First-principles data

- HfMgO3 [#140]: mBJ mean electron effective mass 0.44 electron masses
- PbSi3C4 [#8]: DFT (PBEsol) mean electron effective mass 0.46 electron masses
- Ta2O5 [#59]: DFT (PBEsol) mean electron effective mass 0.41 electron masses
- TiSiO4 [#65]: DFT (PBEsol) mean electron effective mass 0.82 electron masses